DFT results

Q: What does PBEsol give for GeMg2O8Sn2 in C2/m, No. 12?
A: The volume is 13 Å³ per atom.